Simulation summary

| Formula | Space group | Functional | Result |
|---|---|---|---|
| Ti$_{5}$NiZn$_{4}$ | No. 123 | r²SCAN | Ti 3d projected DOS at the Fermi level (states/eV per Ti atom) 1.01; Ni 3d projected DOS at the Fermi level (states/eV per Ni atom) 0.56; Zn 3d projected DOS at the Fermi level (states/eV per Zn atom) 0.015 |
| CsCa(NO$_{2}$)$_{3}$ | No. 146 | HSE | calculated bandgap 4.65 eV |
| Sc(NH$_{3}$)Cl$_{3}$ | No. 2 | r²SCAN+SOC | band gap E$_{g}$ including spin-orbit coupling (r2SCAN) 4.16 eV |
| silver metaphosphate | No. 62 | r²SCAN+SOC | band gap E$_{g}$ including spin-orbit coupling (r2SCAN) 2.37 eV |